{"compound": "hydroxylated α-Al2O3(0001) termination with 15.3 μ-OH/nm²", "system": "surface O atom (bonded to H and Al, and to Ta of the adsorbate; donating 2 H bonds to O; 0.4 Å above the adsorbate-free surface's top heavy atom) beside intact adsorbed TaF5, 0.73 nm⁻² coverage", "method": "PBEsol ΔSCF on r2SCAN+rVV10 geometries", "remark": "its lab check passed, but had no case like this; a bond of the surface opens", "BE(O 1s) relative to E_vac of the surface prior to adsorption (single-line experimental calibration) [eV]": 536.43, "O 1s BE shift from the substrate signal [eV]": 2.08}
{"compound": "hydroxylated β-Ga2O3(010) surface with 5.8 terminal and 5.8 bridging OH groups per nm²", "method": "PBEsol ΔSCF on r2SCAN+rVV10 geometries", "remark": "its lab check passed, but had no case like this", "O 1s binding energy (interior line, about 6 Å deep, referenced to the vacuum level, calibrated to one measured line) [eV]": 535.77}